Computed values

PET-OMAD-S (machine-learned potential) gives InMgPt (F4̄3m) a B0 of 87 GPa.
r2SCAN gives HfLaP₂ (R3̄m) (on the lattice of SrHfP2) a mean nearest-neighbor separation of 2.768 Å and a mean distance d_avg of the 6 nearest atoms from the La site of 2.994 Å.